{"compound": "AlMe2(OiPr) adsorbed on bare GaN(10-10)", "system": "coverage 1.01 per nm², intact", "method": "r²SCAN+rVV10", "remark": "not checked against measurements; counts from the monomer, though the vapour can be largely dimers; at best metastable, as a reacted form is lower in r2SCAN+rVV10", "electronic adsorption energy ΔE_ads, exothermic negative [eV]": -3.53}
{"compound": "InMe3 adsorbed on bare TaC(100)", "system": "coverage 0.78 per nm², intact", "method": "r²SCAN+rVV10", "remark": "this method missed its lab check", "electronic adsorption energy ΔE_ads, exothermic negative [eV]": -1.60}
{"compound": "GaMe3 adsorbed on α-cristobalite SiO2(101) with 4.9 OCH3 per nm²", "system": "coverage 0.61 per nm², intact", "method": "RPBE-D3//r²SCAN+rVV10", "remark": "not checked against measurements; at best metastable, as a reacted form is lower in r2SCAN+rVV10", "electronic adsorption energy ΔE_ads, exothermic negative [eV]": -0.50}
{"compound": "Mo(C₆H₆)₂ on C₆H₆-precovered Mo(321) (1.2 C₆H₆/nm²)", "system": "1.67 nm² cell", "method": "optB88-vdW//rev-vdW-DF2", "remark": "the same calculation in rev-vdW-DF2 missed its lab check on clean surfaces; an adsorbate's ring lies on the surface, and has nearly left its metal", "adsorbate binding energy (negative = attractive) [eV]": -4.12, "E_ads − E_ads(clean surface), positive if weaker [eV]": 0.92}
{"compound": "AsH₃ on the aminated (001) surface of monoclinic HfO₂, carrying 3.8 bridging NH₂ and 3.8 bridging OH groups per nm²", "system": "coverage 0.95 per nm², intact", "method": "HSE06-D3//r²SCAN+rVV10", "remark": "not checked against measurements; the surface is metastable, as it has a lower form", "electronic adsorption energy ΔE_ads, exothermic negative [eV]": -0.56}
{"compound": "SiH₃OC(CH₃)(CHC(CH₃)(O)) on the (100) surface of iridium", "method": "r²SCAN+rVV10//rev-vdW-DF2", "remark": "the same calculation in rev-vdW-DF2 missed its lab check; a lower, chelated state may have been missed", "adsorbate binding energy (negative = attractive) [eV]": -2.53, "formation energy relative to CH₄(g), H₂O(g), SiH₄(g) and H₂(g) [eV]": 3.30}
{"compound": "(CH3)3SiCl adsorbed on the clean GaP(110) surface", "system": "coverage 0.80 per nm², intact", "method": "ωB97M-V//r²SCAN+rVV10", "remark": "the same calculation in r2SCAN+rVV10 missed its lab check", "electronic adsorption energy ΔE_ads, exothermic negative [eV]": -0.75}
{"compound": "adsorbed CH₃CH₂I on a ruthenium (0001) surface already covered with 1.3 ethylbenzene molecules per square nanometer", "system": "1.59 nm² cell, PhEt: ethylbenzene", "method": "optB88-vdW//rev-vdW-DF2", "remark": "the same calculation in rev-vdW-DF2 missed its lab check on clean surfaces", "adsorbate binding energy (negative = attractive) [eV]": -1.24}
{"compound": "Al(CH3CH(CH2)CH3)3 adsorbed on Al/Sc-terminated Al3Sc(111) precovered with 6.9 Cl per nm²", "system": "2.03 nm² cell", "method": "rev-vdW-DF2", "remark": "this method missed its lab check on clean surfaces", "adsorbate binding energy (negative = attractive) [eV]": -0.87}
{"compound": "SiF₃CH₃ adsorbed on Si-terminated ZrSi₂(021) (axes c < a < b)", "method": "r²SCAN+rVV10//rev-vdW-DF2", "remark": "the same calculation in rev-vdW-DF2 missed its lab check", "adsorbate binding energy (negative = attractive) [eV]": -0.32, "formation energy relative to CH₄(g), SiH₄(g), HF(g) and H₂(g) [eV]": -4.44}
{"compound": "EtOH adsorbed on bare 4H-SiC(11-20)", "system": "coverage 0.93 per nm², intact", "method": "ωB97M-V//r²SCAN+rVV10", "remark": "the same calculation in r2SCAN+rVV10 missed its lab check; at best metastable, as a reacted form is lower in r2SCAN+rVV10", "electronic adsorption energy ΔE_ads, exothermic negative [eV]": -1.88}
{"compound": "TaF₅ adsorbed on the Al-terminated Al₃Ta(110) surface precovered with 17.2 Al atoms/nm²", "system": "1.4 nm² cell", "method": "RPBE//rev-vdW-DF2", "remark": "the same calculation in rev-vdW-DF2 missed its lab check on clean surfaces", "adsorbate binding energy (negative = attractive) [eV]": 0.11, "E_ads − E_ads(clean surface), positive if weaker [eV]": 0.99}
{"compound": "AlH3(N(CH3)3) adsorbed on Al-terminated Al3Ti(110) precovered with 17.9 Ti per nm²", "system": "1.4 nm² cell", "method": "RPBE//rev-vdW-DF2", "remark": "the same calculation in rev-vdW-DF2 missed its lab check on clean surfaces; the program warned about an electronic state; an adsorbed state may be short-lived; it may split as it lands", "adsorbate binding energy (negative = attractive) [eV]": -3.24, "E_ads − E_ads(clean surface), positive if weaker [eV]": -2.62}
{"compound": "Cu(P(CH3)3)(acac) adsorbed on Al-terminated θ-CuAl2(001) precovered with 5.5 CH3 per nm²", "system": "1.83 nm² cell, acac: acetylacetonate", "method": "optB88-vdW//rev-vdW-DF2", "remark": "the same calculation in rev-vdW-DF2 missed its lab check on clean surfaces; the surface itself rearranges; the layer rearranges into a higher form than its reference, and a lower one may exist; it may split as it lands", "adsorbate binding energy (negative = attractive) [eV]": -3.21}
{"compound": "AlCl3 adsorbed on Al-terminated RuAl(100) precovered with 1.9 dmbd per nm²", "system": "1.61 nm² cell, dmbd: 2,3-dimethylbutadiene", "method": "RPBE//rev-vdW-DF2", "remark": "the same calculation in rev-vdW-DF2 missed its lab check on clean surfaces", "adsorbate binding energy (negative = attractive) [eV]": -1.14}
{"compound": "hexafluoroacetylacetone (enol) adsorbed on Ge(100)-(2×1), with one OH and one H on each dimer, and every OH on the same side of the row", "system": "coverage 0.78 per nm², intact", "method": "HSE06-D3//r²SCAN+rVV10", "remark": "not checked against measurements; at best metastable, as a reacted form is lower in r2SCAN+rVV10", "electronic adsorption energy ΔE_ads, exothermic negative [eV]": -0.61}
{"compound": "IrCl(CO)₃ on Al/Ir-terminated IrAl(110) in the presence of preadsorbed iridium (15.6 × 10¹⁴ atoms/cm²)", "system": "1.02 nm² cell", "method": "optB88-vdW//rev-vdW-DF2", "remark": "the same calculation in rev-vdW-DF2 missed its lab check on clean surfaces; it may split as it lands", "adsorbate binding energy (negative = attractive) [eV]": -3.97}
{"compound": "MgCp2 adsorbed on Si0.5Ge0.5(100), with OH on each dimer's Si and H on its Ge, on alternate sides of the row", "system": "coverage 0.82 per nm², intact", "method": "ωB97M-V//r²SCAN+rVV10", "remark": "not checked against measurements; one random arrangement of the alloy", "electronic adsorption energy ΔE_ads, exothermic negative [eV]": -0.95}
{"compound": "adsorbed Ni(CH₂CHCH₂)₂ on the Ni-terminated δ-phase Ni₂Si(100) slab (lattice parameters b < a < c) with a preadsorbed Cl coverage of 5.7 nm⁻²", "system": "1.05 nm² cell", "method": "r²SCAN+rVV10//rev-vdW-DF2", "remark": "the same calculation in rev-vdW-DF2 missed its lab check on clean surfaces", "adsorbate binding energy (negative = attractive) [eV]": -2.02}
{"compound": "AlH₂I/Ni₂Al₃(101̄1) (Al-terminated)", "method": "rev-vdW-DF2", "remark": "this method missed its lab check", "adsorbate binding energy (negative = attractive) [eV]": -2.51, "energy of formation from Al(s), HI(g) and H₂(g) [eV]": -2.57}
{"compound": "CH₃NCH₂ on Co/Si-terminated CoSi(100) in the presence of preadsorbed silicon (12.8 × 10¹⁴ atoms/cm²)", "system": "1.17 nm² cell", "method": "r²SCAN+rVV10//rev-vdW-DF2", "remark": "the same calculation in rev-vdW-DF2 missed its lab check on clean surfaces; the slab's lower magnetic state isn't used", "adsorbate binding energy (negative = attractive) [eV]": -2.01, "E_ads − E_ads(clean surface), positive if weaker [eV]": 0.11}
{"compound": "SiF4 adsorbed on Si-terminated tetragonal WSi2(112) precovered with 9.6 F per nm²", "system": "1.24 nm² cell", "method": "rev-vdW-DF2", "remark": "this method missed its lab check on clean surfaces; the surface itself rearranges; may include a further rebuilding of the surface", "adsorbate binding energy (negative = attractive) [eV]": -0.31, "E_ads − E_ads(clean surface), positive if weaker [eV]": -0.10}
{"compound": "Ru(EtCp)2 adsorbed on fluorinated anatase TiO2(101), with 5.2 terminal F and 5.2 bridging F per nm²", "system": "coverage 0.86 per nm², intact", "method": "r²SCAN+rVV10", "remark": "not checked against measurements; the gap nearly closes, so it's sensitive to the cell and method", "electronic adsorption energy ΔE_ads, exothermic negative [eV]": -1.23}
{"compound": "BCl₃ on Si(111) terminated by one F atom per surface Si atom", "system": "coverage 0.87 per nm², intact", "method": "HSE06-D3//r²SCAN+rVV10", "remark": "not checked against measurements; an idealized termination; at best metastable, as a reacted form is lower in r2SCAN+rVV10", "electronic adsorption energy ΔE_ads, exothermic negative [eV]": -0.28}
{"compound": "Si₂Cl₆ on Si-terminated tetragonal MoSi₂(112) with 2.4 (CH₃)₃CN nm⁻² preadsorbed", "system": "1.65 nm² cell", "method": "rev-vdW-DF2", "remark": "this method missed its lab check on clean surfaces", "adsorbate binding energy (negative = attractive) [eV]": -0.52}
{"compound": "XeF₂ adsorption on clean Ia-3 Y₂O₃(111)", "system": "coverage 0.52 per nm², intact", "method": "rev-vdW-DF2//r²SCAN+rVV10", "remark": "not checked against measurements; at best metastable, as a reacted form is lower in r2SCAN+rVV10", "electronic adsorption energy ΔE_ads, exothermic negative [eV]": -0.40}
{"compound": "Co(EtCp)2 adsorbed on Si-terminated CoSi2(111) precovered with 5.4 Cl per nm²", "system": "1.49 nm² cell", "method": "RPBE//rev-vdW-DF2", "remark": "the same calculation in rev-vdW-DF2 missed its lab check on clean surfaces; includes a transfer of charge that depends on the cell, and is probably overstated", "adsorbate binding energy (negative = attractive) [eV]": -1.55, "E_ads − E_ads(clean surface), positive if weaker [eV]": -0.98}
{"compound": "SiH₄ adsorbed on Si-terminated Mo₃Si(110) precovered with 17.7 F per nm²", "system": "1.35 nm² cell", "method": "rev-vdW-DF2", "remark": "this method missed its lab check on clean surfaces; the surface itself rearranges; it may split as it lands", "adsorbate binding energy (negative = attractive) [eV]": -0.19}
{"compound": "SiH2Cl2 adsorbed on hydroxylated α-Al2O3(1-102), with 4.1 terminal OH and 4.1 bridging OH per nm²", "system": "coverage 0.82 per nm², intact", "method": "ωB97M-V//r²SCAN+rVV10", "remark": "not checked against measurements; at best metastable, as a reacted form is lower in r2SCAN+rVV10", "electronic adsorption energy ΔE_ads, exothermic negative [eV]": -1.72}
{"compound": "PH₃ on amorphous Si₃N₄ bearing F and NH at 4.3 and 4.3 per nm², respectively", "system": "coverage 0.86 per nm², intact", "method": "rev-vdW-DF2//r²SCAN+rVV10", "remark": "not checked against measurements; one small patch, and a learned potential made the glass; the surface is metastable, as it has a lower form", "electronic adsorption energy ΔE_ads, exothermic negative [eV]": -0.34}
{"compound": "SiHCl₃ surface species on the silicon termination of C54-TiSi₂(111) with CH₃CH(CH₃)O preadsorbed at an areal density of 4.4 nm⁻²", "system": "1.36 nm² cell", "method": "RPBE//rev-vdW-DF2", "remark": "the same calculation in rev-vdW-DF2 missed its lab check on clean surfaces; the surface itself rearranges; the layer rearranges into a lower form than its reference; the search may have missed a lower arrangement of the layer", "adsorbate binding energy (negative = attractive) [eV]": 0.14}
{"compound": "cyclo[CH₂CH₂CH₂CH₂CH₂CH₂CHCH](ads) on Rh(100)", "method": "r²SCAN+rVV10//rev-vdW-DF2", "remark": "the same calculation in rev-vdW-DF2 missed its lab check", "adsorbate binding energy (negative = attractive) [eV]": -2.27, "ΔEf [CH₄(g)/H₂(g) reference] [eV]": 5.47}